We ran r2SCAN on PtAg2Sn4 in C2/m and found that its atomic volume is 23 Å3/atom.